DFT results

Be₄Cd₂Se₃Te₃ in P3m1, #156 / PBEsol / Debye temperature Θ_D from the average sound velocity 267.0 K